Computed values

Calculations on rhombohedral MgSO (space group R3m, No. 160) (under biaxial strain of +0.8% in the (0001) plane) with HSE yield a calculated minimum direct energy gap of 0.679 eV.

Calculations on BaCaNb2O6 (space group P4/mmm) (-1.5% biaxial strain in the (001) plane) with GGA-PBEsol yield a cell parameter a of 3.967 angstrom, a c-axis lattice parameter of 8.123 angstrom, a density of 5.966 g cm⁻³, an average nearest-neighbor distance of 2.155 angstrom, a distance from calcium to the closest atom in its first coordination shell of 2.781 angstrom and a maximum first-shell bond length around calcium of 2.805 angstrom.

With revPBE, we obtain for LaCuNCl (space group R3m) a volume of 24.5 Å³ per atom.

Calculations on monoclinic SnSSe (space group Cm, No. 8) (under biaxial strain of +1% in the (001) plane) with PET-OMat-S+D3(BJ) (machine-learned potential) yield an elastic strain energy of 1.082 meV/atom and a half-trace of the in-plane stress tensor (compression negative) of 0.682 GPa.